C3Mo2W4 [#8], (0 1 0) facet, 4.5-Å-thick slab
functional: GGA-PBEsol
surface energy: 3.50 J/m2

Ga5AlN4P2 [P3]
functional: HSE
calculated widest gap near the Fermi level: 1.421 eV
calculated gap between filled and empty levels: 1.421 eV

VCu3O6 [Cmc21], (110) surface, 13.2 Å film
functional: HSEsol
ionization energy: 7.70 eV

As4GeS3Y8 [#166], neutral vacant sulfur site (VS), 32-atom supercell, elemental reference states
functional: GGA-PBEsol
formation energy: 4.74 eV

PbSnTe2 [Amm2], sheet, 3 layers
functional: r2SCAN+rVV10
hole mass (harmonic mean over directions): 0.122 m_e

Cu3Na2P2Rb [#166], neutral vacant phosphorus site (VP), simulation box of 32 atoms
functional: r²SCAN
mean outward shift of the defect site's first shell of neighbours: -0.002 Å
largest shift of a host atom: 0.381 Å

In2Pd2Sc [#164]
functional: CHGNet 0.3.0 (machine-learned potential)
volume: 20.5 Å³/atom

ordered PbSe0.25Te0.75 [#65]
functional: AM05
calculated band gap: 0.39 eV

AsCuPd6 [#139], (1 0 0) facet, 6.1-Å-thick slab
functional: HSE
work function: 4.98 eV

Mg3Bi2, (0001) film, about 14 Å thick
functional: BEEF-vdW
electron affinity: 4.76 eV

In3Pd2Sc3 [#189], (10-10) facet, 19.2-Å-thick slab
functional: r2SCAN+rVV10+SOC
density of states within about 0.2 eV of the Fermi level: 0.652 states/eV per atom

Ca2CuO3 [Immm], Ga substituting for Cu, 1 in 5
functional: rev-vdW-DF2
density of states within about 0.4 eV of the Fermi level: 0.154 states/eV per atom

LiN3 [#166], oxygen atom occupying a nitrogen lattice site (ON) (1-fold site), substitution level 1/24
functional: r²SCAN
remark: doubtful: the cell's symmetry or starting geometry may have kept it from a lower structure
lattice constant a: 3.212 Å
lattice constant c: 14.33 Å
mean distance from the doped site to its nearest neighbour: 1.260 Å
change in volume per atom: -1.152 %

FeGa5Ir6 [#12], nickel atom occupying an iridium lattice site (NiIr) (next to 1 Fe and 7 Ga), substitution level 1/12
functional: r2SCAN+rVV10
density of states within about 0.4 eV of the Fermi level: 0.362 states/eV per atom
spin polarisation near the Fermi level: -12.09 %
net spin moment of the cell: 7.673 μB
largest spin moment on one atom: 3.391 μB

Sn2V [#181], (0001) facet, 9.7-Å-thick slab
functional: HSEsol
density of states within about 0.2 eV of the Fermi level: 0.368 states/eV per atom
spin polarisation near the Fermi level: -51.15 %
largest spin moment on one atom: 2.716 μB

CuInSn [P42/mmc], (101) surface, 10.9 Å film
functional: HSE12
density of states within about 0.2 eV of the Fermi level: 0.300 states/eV per atom

TiSbSe4 [C2/m], sheet, 3 layers
functional: DFT-LDA
remark: doubtful
cleavage energy: 0.26 J/m2

Pt3S3Se7Sn2 [#156], chromium atom occupying a tin lattice site (CrSn) (next to 6 Se), substitution level 1/6
functional: rVV10
density of states within about 0.4 eV of the Fermi level: 0.222 states/eV per atom
spin polarisation near the Fermi level: 10.59 %
net spin moment of the cell: 2.886 μB
largest spin moment on one atom: 2.738 μB

BiCuZn [#216], (1 1 0) facet, 6.6-Å-thick slab
functional: BEEF-vdW
work function: 4.49 eV

SrRhGa3 [I4mm], (100) surface, 8.7 Å film
functional: GGA-PBEsol
density of states within about 0.2 eV of the Fermi level: 0.631 states/eV per atom

HfZrAg [I4mm], (100) surface, 4.8 Å film
functional: DFT-LDA
density of states within about 0.2 eV of the Fermi level: 1.329 states/eV per atom

ordered Hf0.25Zr0.75S1.75Se0.25 [#156]
functional: r2SCAN+D3(BJ)
lattice constant a: 3.671 Å
lattice constant c: 23.55 Å

AlBeLa3S7 [#173], tin atom occupying an aluminum lattice site (SnAl), substitution level 1/4
functional: HSE
substitution energy: 3.16 eV

Hf3Se8Ta [#164], neutral tantalum-on-hafnium antisite defect (TaHf) (site 2 of 2), simulation box of 36 atoms
functional: r2SCAN+rVV10
density of states within about 0.4 eV of the Fermi level: 0.318 states/eV per atom

Co7Ti2, (001) film, film thickness ~12 Å
functional: vdW-DF-C09
net magnetic moment: 0.82 μB/atom

GaHPRb [#156], (11-20) facet, 7.9-Å-thick slab
functional: GGA-PBEsol
electron affinity: 2.09 eV

HfSe [I41md], (100) surface, 5.3 Å film
functional: TASK
work function: 3.85 eV

ordered YTe0.5Se0.5 [#99], (1 1 0) facet, 14.5-Å-thick slab
functional: WC
density of states within about 0.2 eV of the Fermi level: 0.522 states/eV per atom

B4Mn2Ta [#71], gallium atom occupying a boron lattice site (GaB) (3-fold site), substitution level 1/20
functional: HISS
density of states within about 0.4 eV of the Fermi level: 0.202 states/eV per atom
spin polarisation near the Fermi level: -0.69 %
net spin moment of the cell: 29.41 μB
largest spin moment on one atom: 3.194 μB

AgF6Rb2Sc [#148], neutral vacant rubidium site (VRb), simulation box of 40 atoms
functional: r²SCAN
mean outward shift of the defect site's first shell of neighbours: 0.127 Å
largest shift of a host atom: 0.361 Å

Ta2Mo [C2/m], Fe substituting for Mo, 1 in 12
functional: HSE
substitution energy: 1.56 eV

Ni2AuAgSn4 [C2/m]
functional: r²SCAN
formation energy: -0.13 eV/atom